Computed values

| Formula | Symmetry | System | Functional | Remark | Result |
|---|---|---|---|---|---|
| H2O2-mediated Al–O bond scission in the Al2O3 model cluster Al(OH)F(H2O)-OAl(OH)2(H2O) in water without cleavage of the etchant's O–O bond | - | 3 further explicit waters, etchant at 1 mol/L, a path on which the metal first binds the new group | ωB97M-V/C-PCM//B3LYP-D4 | this method missed its lab check; includes the metal's uptake of water; the metal may hold too few waters; forms with a further bridge, which can be much lower, were left out | Gibbs energy ΔG of the post-reactive complex relative to the reactants at infinite separation (25 °C) 10.8 kJ mol⁻¹ |
| ScHBr2 + H → ScBr2 + H2 reaction with all species adsorbed on Al/Sc-terminated Al3Sc(111) | - | - | harmonic transition-state theory on optB88-vdW//rev-vdW-DF2 | the same calculation in rev-vdW-DF2 missed its lab check on barriers; the saddle is only one stage's, and another may be higher; DFT didn't follow the whole path | log10 of the forward rate coefficient in s⁻¹ per surface site at 200 °C, for unit coverages of the reactants 3.9; log10 of the forward rate coefficient in s⁻¹ per surface site at 300 °C, for unit coverages of the reactants 5.5; log10 of the forward rate coefficient in s⁻¹ per surface site at 400 °C, for unit coverages of the reactants 6.7; log10 kb (s⁻¹ per site, unit coverages) at 300 °C 9.7 |
| an antiparallel bilayer of MoS2 in AbA CbC stacking | - | sites lettered from the bottom, anions in capitals | rev-vdW-DF2 | not checked against measurements; sensitive to the choice of valence shells | relative stacking energy (AbA BaB set to zero) 16.56 meV per unit cell; interlayer distance between facing atomic planes 3.094 Å |
| amorphous InGaZnO_x (In/Ga/Zn molar ratio 3/1/1) | - | O atom (bonded to 2 In, 1 Ga and 1 Zn; 2.79 Å from the defect) at an O vacancy holding one H (charge -1; as H on metal; the missing O was bonded to 2 In and 1 Zn; nearest metals In at 1.6 Å, In at 2.1 Å, In at 2.2 Å, Zn at 2.6 Å and Zn at 3.1 Å) | r2SCAN meta-GGA | not checked against measurements; a learned potential made the glass; it may ionize in a larger cell; metals trap two of the electrons, and in HSE06 such forms are almost never as stable as charge +1; without the cell's charged background, about 0.2 eV higher per unit of positive charge; with the core hole its sign may differ | O 1s binding energy shift in the initial-state approximation, relative to the O mean in the pristine film -0.07 eV; O 1s binding energy shift in the initial-state approximation, relative to the same atom without the defect 0.05 eV |
| gas-phase ion-pair formation e⁻ + ZrCpH → ZrCp⁺ + H⁻ + e⁻ | - | - | CCSD(T)//ωB97X-D3(BJ) | not checked against measurements | thermochemical threshold at 0 K 7.99 eV |
| Si | - | N_i defect, net spin 1 μB at charge 0 and 0 μB at charge -1, in a metastable form at charge -1 | DD-r2SCAN | such values missed their lab check | emission linewidth at 0 K for hole capture by the -1 charge state 0.15 eV |
| NiSi | Pnma | S trapped at a vacancy of Ni, S next to 4 Si and 1 Ni | r2SCAN+rVV10 on rescaled r2SCAN geometries | not checked against measurements | ZPE-uncorrected E_bind(S_i–vacancy) with attraction taken as positive 2.11 eV; vacancy trap binding energy for the sulfur interstitial (attraction positive, r2SCAN ZPVE included) 2.11 eV |
| gas-phase reaction PH2(NH2) → PH2 + NH2 | - | - | a collision-limit estimate on ωB97M-V//PBE0-D3(BJ) | not checked against measurements | log10 k∞ (s⁻¹), upper bound, 200 °C -18.0; log10 k∞ (s⁻¹), upper bound, 300 °C -11.8; log10 k∞ (s⁻¹), upper bound, 400 °C -7.4 |
| gas-phase reaction BHF2 → BF + HF | - | - | transition-state theory on CCSD(T)//PBE0-D3(BJ) with Lindemann falloff | the same calculation in ωB97M-V missed its lab check on main-group rates | log10 of the first-order rate constant in s⁻¹ at 300 °C under 100 Pa of N2 -27.0 |
| oxygen vacancy with 2 neighboring O replaced by 2 N near the interface between amorphous SiO2 and amorphous InGaZnO4 (model 2) | - | 6.6 Å into the amorphous InGaZnO4 from interface 1 | TASK | one site in one model; the defect moves or rebonds away from this site; an unsure charge correction; the same calculation in HSE06 missed its lab check | Et − Ev (+3/+2), a-InGaZnO4 1.11 eV |
| V_O with 2 added H near the a-Al2O3/a-InGaZnO4 interface | - | 6.4 Å into the amorphous InGaZnO4 from interface 1 | HISS | one site in one model; the glass itself may hold the carrier; the passivant doesn't stay bonded at the defect; includes a wider rearrangement of the stack; its depth differs with its charge; the same calculation in HSE06 missed its lab check | Et − Ev (+4/+2), a-InGaZnO4 2.88 eV |
| amorphous InGaZnO_x (In/Ga/Zn molar ratio 1/1/2) | - | O atom (bonded to 1 In, 1 Ga and 1 Zn at 1.86 to 2.19 Å), defect-free, quenched sample 4 | r2SCAN meta-GGA | such values missed their lab check; a learned potential made the glass; the sign means little, as η is near 1 | ¹⁷O C_Q -3.14 MHz; asymmetry parameter of the nuclear quadrupole interaction 0.91 |
| amorphous In-Ga-Zn oxide (In:Ga:Zn = 2:1:2) | - | O atom (of those within 4 Å) whose 1s level changes most at an O vacancy holding two H (charge 0) | HSE06 on r2SCAN geometries | such values missed their lab check; a learned potential made the glass; some sites include a lasting rearrangement of the glass | mean magnitude of the ¹⁷O quadrupolar coupling constant C_Q over 4 sites 3.27 MHz; smallest absolute ¹⁷O quadrupole coupling constant C_Q among 4 sites 2.59 MHz; max abs(C_Q) of ¹⁷O over 4 sites 3.95 MHz; site-to-site variation in the absolute ¹⁷O quadrupole coupling constant C_Q (1σ, 4 sites) 0.61 MHz |
| HfO2 in the antipolar orthorhombic phase, space group Pbca (No. 61) | - | clamped to the polar phase's (101) plane at +1% biaxial strain, in its own lowest orientation | HSE06 on r2SCAN+rVV10 geometries | not checked against measurements | computed bandgap 6.00 eV |
| gaseous Hf(EtCp)(NMe2)3 | - | name: tris(dimethylamido)(ethylcyclopentadienyl)hafnium | ωB97M-V//ωB97X-D3(BJ) | - | E(cation//cation) − E(cation//neutral) -0.45 eV |
| *SiI3N(C(CH3)(NCH3))(CH3) → *Me-amd + *SiI3 on RuSi(110) (CsCl type, Ru/Si-term.) | - | Me-amd: N,N'-dimethylacetamidinate | r2SCAN+rVV10//rev-vdW-DF2 | not checked against measurements; a lower, chelated state may have been missed | energy change of the surface reaction, each species adsorbed on its own -1.98 eV |
| IrAl3 | #194 | r2SCAN structure | PBEsol + Boltzmann transport with a constant mean free path | not checked against measurements | three-axis average of the transverse orbital MR at a field-mean free path product of 100 T nm 0.55 %; three-axis average of the transverse orbital MR at a field-mean free path product of 1000 T nm 19 %; longitudinal orbital magnetoresistance Δρ/ρ at Bℓ = 100 T nm, averaged over three axes 0.11 %; longitudinal orbital magnetoresistance Δρ/ρ at Bℓ = 1000 T nm, averaged over three axes 4.2 % |
| rearranged a-Si3N4 slab with NH2 and NH species | - | one impact of a neutral 15 eV Ar atom, incident along the normal, aimed at a point 0.1 Å from the highest Si atom, on a line that passes 0.60 Å from H 0.7 Å above the top and 0.66 Å from N at the top, slab at 0 K, depths below the host's highest atom, negative above it | r2SCAN molecular dynamics | one trajectory, not a mean; a learned potential made the glass | projectile–nearest-atom separation at 51.3 fs 2.46 Å; projectile–nearest-atom separation at 76 fs 2.28 Å; projectile–nearest-atom separation at 111.7 fs 2.18 Å; projectile–nearest-atom separation at 134.9 fs 2.24 Å; projectile–nearest-atom separation at 170.3 fs 2.92 Å; projectile–nearest-atom separation at 186.9 fs 3.23 Å |
| bare ruthenium(0001) | - | tetrakis(dimethylamido)titanium adsorbed on a full inhibitor layer of acetic acid (bound by AcOH → C2H3O2* + ½ H2; 7.6 per nm²), 1.57 nm² cell | r2SCAN+rVV10 | not checked against measurements | E_ads of the molecule (negative = bound) -0.56 eV |
| bare Ge(100), with buckled dimers (p(2×2)) | - | one impact of a neutral 25 eV Ar atom, incident along the normal, on a line that passes 0.78 Å from Ge 3.0 Å below the top and 1.28 Å from Ge 4.4 Å below the top, slab at 0 K, depths below the host's highest atom, negative above it | r2SCAN molecular dynamics | one trajectory, not a mean | projectile kinetic energy Ek at time 39.1 fs 10.50 eV; projectile kinetic energy Ek at time 40.9 fs 8.89 eV; projectile kinetic energy Ek at time 58.5 fs 9.21 eV; projectile kinetic energy Ek at time 102.2 fs 5.64 eV; projectile kinetic energy Ek at time 138.3 fs 6.40 eV; projectile kinetic energy Ek at time 161.5 fs 6.50 eV |
| the aqueous cleavage of the Si-N bond of Si(CH3)3-NHSiH3 (a cluster model of SiCN) by OH⁻ | - | 3 further explicit waters, etchant at 1 mol/L, associative path | ωB97M-V/SMD//B3LYP-D4 | this method missed its lab check; ωB97M-V's Si-N barriers are far below those from measured etch rates | maximum Gibbs energy rise from the reactants or any minimum to a later transition state at 25 °C 92.5 kJ mol⁻¹; log10 of the pseudo-first-order Eyring rate constant per bond in s⁻¹ at 25 °C and 1 mol/L etchant -3.4; log k2 (Eyring, per bond, k2 in M⁻¹ s⁻¹, 25 °C, infinite dilution) -3.4 |
| amorphous InGaZnO4 surface with OH at an areal density of 6.9 nm⁻² | - | Zn atom (bonded to 2 O of the surface) of the adsorbed product of the step O-H* + O-ZnEt* → (O)2Zn* + C2H6 (earlier: ZnEt2 binds at O-H and loses Et as C2H6), coverage 0.86 per nm² | PBEsol ΔSCF on r2SCAN+rVV10 geometries | its lab check passed, but had no case like this; one small patch, and a learned potential made the glass; the surface is metastable, as it has a lower form; its calibration, in a metal, may not carry over; the product may have lower forms | binding energy Eb of the zinc 2p3/2 level with respect to the vacuum level of the surface without adsorbates (calibrated to one measured line) 1027.50 eV |
| bare copper(110) | - | (dimethylamino)trimethylsilane adsorbed, 1.08 nm² cell | optB88-vdW//r2SCAN+rVV10 | not checked against measurements | E_ads of the molecule (negative = bound) -1.04 eV |
| gas-phase ligand exchange Pt(acac)2 + AlH(CH3)2 → PtH(acac) + Al(acac)(CH3)2 | - | acac: acetylacetonate | transition-state theory with Eckart tunneling on ωB97M-V//ωB97X-D3(BJ) | not checked against measurements; overstated, as the saddle lies below the reactants; the pair may be trapped as a complex | log₁₀[k∞(100 °C)/(cm³ molec⁻¹ s⁻¹)] -12.2; log₁₀[k∞(200 °C)/(cm³ molec⁻¹ s⁻¹)] -12.8; log₁₀[k∞(300 °C)/(cm³ molec⁻¹ s⁻¹)] -13.1; log₁₀[k∞(400 °C)/(cm³ molec⁻¹ s⁻¹)] -13.3 |
| amorphous In-Zn-O with In:Zn = 2:1 | - | O atom (bonded to 3 In and 1 Zn; 2.68 Å from the defect) at interstitial H (charge -1; as a hydroxyl; nearest metals In at 2.3 Å, Zn at 2.3 Å, In at 2.4 Å, In at 2.5 Å and In at 2.9 Å) | LAK on r2SCAN geometries | such values missed their lab check; a learned potential made the glass; it may ionize in a larger cell; metals trap two of the electrons, and in HSE06 such forms are almost never as stable as charge +1; includes a lasting rearrangement of the glass | ¹⁷O C_Q 2.76 MHz |
| gaseous SnH2(C2H4) | - | name: (ethylene)dihydridotin | ωB97M-V without VV10//ωB97X-D3(BJ) | not checked against measurements | static electronic polarizability (αxx + αyy + αzz)/3 11.9 Å^3 |
| hydroxylated MgO(111) surface with 13.1 bridging OH groups per nm² | - | surface O atom (bonded to H and 3 Mg, and to Al of the adsorbate; 0.2 Å above the adsorbate-free surface's top heavy atom; one of 3 alike) beside intact adsorbed AlCl3, coverage 1.09 per nm² | r2SCAN ΔSCF on r2SCAN+rVV10 geometries | its lab check passed, but had no case like this | binding energy Eb of the oxygen 1s level with respect to the vacuum level of the surface without adsorbates (calibrated to one measured line) 534.65 eV; O 1s core-level shift with respect to the substrate line 2.42 eV; initial-state O 1s chemical shift referenced to the substrate signal 1.84 eV; O 1s XPS shift due to final-state effects, measured from the substrate's own peak 0.58 eV |
| gas-phase reaction Mo(CO)5 + C6H5OH → MoH(OC6H5)(CO)5 | - | second reactant: a molecular model of a phenolic hydroxyl; surface modeled: an oxidised carbon mask, or a resist | r2SCAN-D4//ωB97X-D3(BJ) | not checked against measurements | 298 K activation enthalpy for the singlet channel measured from the separated-reactant asymptote 75.3 kJ mol⁻¹ |
| reaction GeF2(NH2)2(g) + e⁻ → GeF2(NH2)(g) + NH2⁺(g) + 2e⁻ | - | - | ωB97M-V//ωB97X-D3(BJ) | not checked against measurements | thermochemical threshold at 0 K 14.90 eV |
| rupture of the boron–oxygen bond of BF2–OSi(OH)3, a molecular model of borosilicate glass, through H3O⁺-mediated acid hydrolysis in water | - | 3 further explicit waters, etchant at 1 mol/L, associative path | ωB97M-V/SMD//B3LYP-D4 | this method missed its lab check; in ωB97M-V/SMD it lies below a neighboring minimum, so is no barrier from that side; probably too high, as the hydronium must stay beside the bond | Gibbs free energy of the second transition state (H transfer) relative to the separated reactants at 25 °C 8.0 kJ mol⁻¹ |
| isolated Rh atom on suspended single-layer h-BN containing a V_B, strained 2% biaxially in tension | - | - | r2SCAN+rVV10 | this method missed its lab check | maximum binding energy over all sites, relative to the free atom (positive = bound) 8.46 eV; transition-state energy for penetration relative to the free atom -6.36 eV; energy at the most stable site relative to bulk Rh -2.67 eV; transition-state energy for passing through the sheet, relative to bulk Rh -0.58 eV; most favorable site energy, adatom on the perfect sheet as reference -7.31 eV; saddle-point energy for permeation through the sheet, relative to an adatom on the pristine sheet -5.21 eV |
| regular Si-Si bonding site near the interface of Si(001) with SiO2 | - | 0.2 Å into the amorphous SiO2 from interface 2, total charge 0, reaction: Si-Si + HF → Si-F + H-Si | HISS | one path at one site in one model; more than one step, with one saddle converged; not checked against measurements | Ea,fwd 1.10 eV; barrier height for the reverse reaction 2.33 eV |